DFT results

We ran r²SCAN on Rb₂Nb₆P₃S₆ (space group No. 189) and found that its density is 4.89 g/cm³, its energy above competing phases is 16 meV/atom, its cohesive energy is 5.30 eV/atom and its states at Fermi level is 0.17 per eV per atom.

We ran r2SCAN+U on MgMnMo₂O₈ (space group No. 12) and found that its density is 4.06 g/cm³ and its energy above competing phases is 14 meV/atom.

When Sc₂W₃O₁₂ (scandium tungstate) (space group No. 198) is calculated with r²SCAN, the density is 4.18 g/cm³, the energy above competing phases is 6 meV/atom and the cohesive energy is 6.67 eV/atom. As measured, Sc2W3O12 (Pbcn) has a density of 4.49 g/cm³.

We ran r²SCAN on TiRu2Zn2 (space group I4/mmm) and found that its density is 9.11 g/cm³, its energy above competing phases is 95 meV/atom, its cohesive energy is 4.38 eV/atom and its states at Fermi level is 0.84 per eV per atom.

We ran r²SCAN on MgCd₂O₃ (space group No. 12) and found that its density is 6.95 g/cm³, its energy above competing phases is 57 meV/atom and its cohesive energy is 3.83 eV/atom.

When Mg₁₁InSe₈S₄ (space group No. 1) (nonmagnetic calculation) is calculated with HSEsol, the density is 3.16 g/cm³.

When LiBaMgSiN₃ (space group No. 12) is calculated with r2SCAN+rVV10, the density is 4.29 g/cm³, the energy above competing phases is 53 meV/atom and the cohesive energy is 4.67 eV/atom.

When ordered Rb₀.₅Na₀.₂₅Li₀.₂₅CaI₃ (space group No. 14) is calculated with r2SCAN+rVV10, the density is 3.93 g/cm³, the energy above competing phases is 17 meV/atom and the cohesive energy is 3.27 eV/atom.

When K3Bi7O9Se3 (space group P63) is calculated with r²SCAN, the density is 5.47 g/cm³, the energy above competing phases is 36 meV/atom and the cohesive energy is 3.56 eV/atom.

We ran r²SCAN on Cd3W4Se8Cl6 (space group P312) and found that its density is 6.08 g/cm³, its energy above competing phases is 6 meV/atom and its cohesive energy is 3.94 eV/atom.

We ran r²SCAN on CsAg2I3 (space group Pnma) and found that its density is 4.91 g/cm³, its energy above competing phases is -11 meV/atom and its cohesive energy is 2.52 eV/atom.

When Y₂CuO₄ (space group No. 64) is calculated with r2SCAN+U, the density is 5.77 g/cm³ and the energy above competing phases is 23 meV/atom.

We ran r2SCAN+rVV10 on CsBaAu₂Sb₂ (space group No. 164) and found that its density is 7.44 g/cm³, its energy above competing phases is 33 meV/atom, its cohesive energy is 3.46 eV/atom and its states at Fermi level is 0.23 per eV per atom.

When TiTaReAu (space group No. 129) is calculated with r²SCAN, the density is 15.58 g/cm³, the energy above competing phases is 13 meV/atom, the cohesive energy is 6.38 eV/atom and the states at Fermi level is 0.30 per eV per atom.

We ran r2SCAN+rVV10 on Cs₂AuGa₇ (space group No. 166) and found that its density is 5.42 g/cm³, its energy above competing phases is 119 meV/atom, its cohesive energy is 2.79 eV/atom and its states at Fermi level is 0.28 per eV per atom.

We ran r²SCAN on K₁₂BaY₁₃SbS₂₅ (space group No. 146) and found that its density is 3.26 g/cm³, its energy above competing phases is 21 meV/atom and its cohesive energy is 4.88 eV/atom.

We ran r2SCAN+rVV10 on Ac₆Si₂O₃N₆ (space group No. 2) and found that its density is 8.96 g/cm³, its energy above competing phases is 64 meV/atom and its cohesive energy is 6.17 eV/atom.

When Li₂Sb(AsF₆)F₆ (space group No. 148) is calculated with r2SCAN+rVV10, the density is 3.95 g/cm³, the energy above competing phases is 1 meV/atom and the cohesive energy is 3.94 eV/atom.

When CsLiCuBi (space group No. 164) is calculated with r2SCAN+rVV10, the density is 5.18 g/cm³, the energy above competing phases is 171 meV/atom, the cohesive energy is 2.54 eV/atom and the states at Fermi level is 0.22 per eV per atom.

We ran r2SCAN+rVV10 on Na2SbAsO6 (space group R3) and found that its density is 4.76 g/cm³, its energy above competing phases is 12 meV/atom and its cohesive energy is 4.27 eV/atom.

When Na₂Ba₄Ca₃MgB₆N₁₂ (space group No. 12) is calculated with r²SCAN, the density is 3.85 g/cm³, the energy above competing phases is 34 meV/atom and the cohesive energy is 5.20 eV/atom.

When Na₂Ni₇O₁₄ (space group No. 2) is calculated with r2SCAN+U, the density is 4.21 g/cm³ and the energy above competing phases is 50 meV/atom.

We ran r2SCAN+rVV10 on InVF₃ (space group No. 221) and found that its density is 5.15 g/cm³, its energy above competing phases is 106 meV/atom and its cohesive energy is 4.57 eV/atom.

We ran r²SCAN on ScZr11N16 (space group Pm) and found that its density is 6.44 g/cm³, its energy above competing phases is 122 meV/atom, its cohesive energy is 6.81 eV/atom and its states at Fermi level is 0.23 per eV per atom.